Calculated properties

- ordered Hf0.5Zr0.5O2 (Pc), vacancy–Ta defect pair (VO–TaHf), ordered alloy, lowest-energy configuration for each charge state: hybrid DFT (HSE06) (remark: not checked against measurements) algebraically smallest eigenvalue of P_ij, the elastic dipole tensor, in the +3 charge state with E_F at the valence-band edge (positive if the crystal expands) -9.4 eV, second-largest principal value of the elastic dipole tensor P_ij at q = +3 with the Fermi level at the valence band edge (positive sign for expansion) 0.7 eV, maximum eigenvalue of the elastic dipole tensor P_ij for q = +3 and E_F = E_VBM (positive = expansive) 8.7 eV
- amorphous In-Zn oxide (In:Zn = 1:3), H atom (of a hydroxyl; nearest O at 0.972 and 2.09 Å; its O has Zn at 2.00 Å (which has 4 O), Zn at 2.08 Å (4 O), Zn at 2.10 Å (4 O)) at interstitial H (charge -1; as a hydroxyl; nearest metals In at 2.5 Å, Zn at 2.5 Å, Zn at 2.6 Å, Zn at 2.6 Å and Zn at 2.7 Å): LAK on r²SCAN geometries (remark: such values missed their lab check, which had only other elements; a learned potential made the glass; it may ionize in a larger cell; metals trap two of the electrons, and in HSE06 such forms are almost never as stable as charge +1; includes a lasting rearrangement of the glass) ²H quadrupolar coupling constant (C_Q) 0.273 MHz, EFG asymmetry parameter η 0.05
- monoclinic IGZO (P2/m), vacancy–N defect pair (VZn–NO), cation-ordered structure, O site coordinated by 2 Ga + 2 Zn, average distance 1.99 Å, total magnetic moment 1 μB for q = +2 and 2 μB for q = +1, metastable configuration for q = +2: hybrid DFT (HSE06) (remark: the same atoms are lower as another defect; such values missed their lab check) energy released on relaxing charge state +2 from the equilibrium geometry of charge state +1 to its own 1.50 eV, S (q = +2, from the q = +1 geometry) 61, effective vibrational energy ħΩ of the charge +2 state along the +2/+1 configuration coordinate 22 meV, energy released on relaxing charge state +1 from the equilibrium geometry of charge state +2 to its own 1.77 eV, S (q = +1, from the q = +2 geometry) 64, effective vibrational energy ħΩ of the charge +1 state along the +2/+1 configuration coordinate 25 meV
- magnesium- and tungsten-codoped wurtzite AlN, with 25% and 8.33% of cation sites occupied, respectively, zero external stress, single Al32Mg12W4N48 SQS cell, lowest-lying free (unconstrained) switching path found, 48-f.u. cell: DFT (r2SCAN) (remark: not checked against measurements) ΔE_sw (switching barrier) 79.3 meV per formula unit
- non-crystalline Ga-Zn oxide of metal composition Ga:Zn = 1:5, O atom (bonded to 1 Ga and 2 Zn; 3.50 Å from the defect) at an O vacancy holding one H (charge +1; as H on metal; the missing O was bonded to 1 Ga and 3 Zn; nearest metals Ga at 1.8 Å, Zn at 2.0 Å, Zn at 2.5 Å, Zn at 2.7 Å and Ga at 3.2 Å): HSE06 on r²SCAN geometries (remark: such values missed their lab check; a learned potential made the glass) oxygen-17 quadrupolar coupling C_Q 4.04 MHz
- saddle point for the gas-phase WH2F4 + AlH3 → WH3F3 + AlH2F ligand-exchange reaction, singlet PES: ωB97X-D3(BJ) breaking W–F bond length 2.18 Å, Mayer bond index of the breaking W···F bond 0.34, breaking Al–H bond length 1.73 Å, Mayer bond index of the breaking Al···H bond 0.56, bond-forming W···H distance 2.00 Å, Mayer bond order of the incipient W···H bond 0.30
- Si0.5Ge0.5(100)(2×1) surface with one chlorine atom bonded to each end of every dimer, C atom (in CH3; bonded to 3 H, and to Si of the surface) of reacted AlMe2Cl (split into CH3AlCl2 (with Cl from the slab, on Cl) and CH3 (on Si)), surface coverage 0.82 nm⁻²: r²SCAN ΔSCF on r²SCAN+rVV10 geometries (remark: its lab check passed, but had no case like this; one random arrangement of the alloy; other products may be lower) C 1s BE (vs. E_vac of the adsorbate-free surface, one-point calibration to experiment) 288.99 eV
- Cl-terminated Si(100)-(2×1) (one Cl per dimer atom), F atom (in F2S, which has no bond to the surface; bonded to S; one of 2 alike) of reacted SF4 (split into F2S (with no bond to the surface) and 2 × F (on Si)), surface coverage 0.85 nm⁻²: r²SCAN+rVV10 (remark: other products may be lower) r(F-S) 1.60 Å, height relative to the topmost heavy atom of the surface before adsorption 2.5 Å